Calculated properties

copper (space group Fm3̄m), substitutional F-S pair (both on Cu sites), 108-site supercell, 2.91 Å apart, on lattice sites 2.53 Å apart, sharing no host neighbours
functional: r2SCAN
shortest S-Cu distance: 2.51 Å
displacement of S off the lattice site: 0.02 Å